DFT results

Mg3Y3RhCuZn (space group P-62c, no. 190) by PET-OMat-S (machine-learned potential) -> shear sound speed (polycrystalline) 2.210 km s⁻¹, Θ_D (elastic) 264.8 K
Mn2Ni3Au3 (space group Pmmm, no. 47) by DFT-PBEsol -> shear sound speed (polycrystalline) 2.300 km s⁻¹, Θ_D (elastic) 322.1 K
RbCN (space group Pmmn, no. 59) by hybrid DFT (HSE06) -> shear sound speed (polycrystalline) 1.406 km s⁻¹, Θ_D (elastic) 157.2 K
Ni2FeGaN (space group P4/mmm) by DFT-PBEsol -> shear sound speed (polycrystalline) 3.315 km s⁻¹, Θ_D (elastic) 506.2 K
NbFeAs (space group P-62m, no. 189) by DFT-PBEsol (remark: not the ground state) -> shear sound speed (polycrystalline) 3.253 km s⁻¹, Θ_D (elastic) 453.2 K
PbN3Cl (space group P21/m) by DFT-PBEsol -> shear sound speed (polycrystalline) 1.922 km s⁻¹, Θ_D (elastic) 250.6 K
CuAu3Ag2In4Sn2 (space group Pmm2, no. 25) by PET-MAD-S 1.6 (machine-learned potential) -> shear sound speed (polycrystalline) 1.279 km s⁻¹, Θ_D (elastic) 153.2 K
Mg4La2AuAg (space group Pm) by PET-OMat-S (machine-learned potential) -> shear sound speed (polycrystalline) 1.918 km s⁻¹, Θ_D (elastic) 218.2 K
niobium dioxide (NbO2) (space group I4_1/amd, no. 141) by DFT-PBEsol -> shear sound speed (polycrystalline) 4.173 km s⁻¹, Θ_D (elastic) 610.8 K [experimental value: NbO2 (tetragonal, I41/a): transverse speed of sound = 4.069 km/s (298 K, Hill average from single-crystal constants, ultrasonic pulse), Debye temperature = 597.1 K (298 K, from elastic constants, Hill average from single-crystal constants, ultrasonic pulse)]
CrPtF6 (space group P-1, no. 2), same cell size and shape as CuPtF6 by DFT (r2SCAN) -> shear sound speed (polycrystalline) 2.169 km s⁻¹, Θ_D (elastic) 312.6 K
Mg2SiGeP2As2 (space group P1, no. 1), ordering with P1 symmetry, 58% of pairs unlike by PET-OMat-S+D3(BJ) (machine-learned potential) -> shear sound speed (polycrystalline) 2.841 km s⁻¹, Θ_D (elastic) 335.9 K
Ca5CrNi2O8 (space group P4/mmm, no. 123) by DFT-PBEsol -> shear sound speed (polycrystalline) 3.941 km s⁻¹, Θ_D (elastic) 573.0 K
LuZrSi2 (space group Amm2, no. 38), same cell size and shape as YLuSi2 by DFT-PBEsol -> shear sound speed (polycrystalline) 2.988 km s⁻¹, Θ_D (elastic) 360.4 K
NaMnAs (space group P4/nmm, no. 129), at 4.5 GPa by hybrid DFT (HSE06) (remark: doubtful: it relaxed to a cell whose proportions differ from the given one's by over 8%) -> shear sound speed (polycrystalline) 2.463 km s⁻¹, Θ_D (elastic) 299.8 K
Cu3FeS4 (space group I-42m) by DFT-PBEsol -> shear sound speed (polycrystalline) 2.106 km s⁻¹, Θ_D (elastic) 277.1 K
ordered TaW0.25Mo0.75 (space group C2/m, no. 12) by MACE-MPA-0 (machine-learned potential) -> shear sound speed (polycrystalline) 2.357 km s⁻¹, Θ_D (elastic) 307.9 K